r²SCAN predicts that Ni substituting for Cu at the Σ5 (210)[001] symmetric tilt grain boundary in fcc Cu (one Ni atom per 0.14 nm² of boundary, pulled along its normal at 0 K with the lateral lattice held, 30-site bicrystal 3.6 Å across at its narrowest with boundaries 12 Å apart) (remark: the boundary hardly binds this guest, so it's unlikely to reach this coverage) has an average transverse stress at the maximum normal stress, tensile positive of 13.8 GPa and a tangential stress on the boundary plane at the peak normal stress of 0.0 GPa. r²SCAN predicts that Sn substituting for Au at the Σ9 (221)[1-10] symmetric tilt grain boundary in fcc Au (one Sn atom per 0.51 nm² of boundary, pulled along its normal at 0 K with the lateral lattice held, 76-site bicrystal 5.8 Å across at its narrowest with boundaries 13 Å apart) has an average transverse stress at the maximum normal stress, tensile positive of 9.3 GPa and a tangential stress on the boundary plane at the peak normal stress of 0.1 GPa. r²SCAN predicts that Pb substituting for Al at the Σ7 (321)[-111] symmetric tilt grain boundary in fcc Al (one Pb atom per 0.30 nm² of boundary, pulled along its normal at 0 K with the lateral lattice held, 52-site bicrystal 4.9 Å across at its narrowest with boundaries 14 Å apart) (remark: a rearranged structure's, as it gave way in part first, so it may depend much on the loading steps) has an average transverse stress at the maximum normal stress, tensile positive of 4.2 GPa and a tangential stress on the boundary plane at the peak normal stress of 0.0 GPa.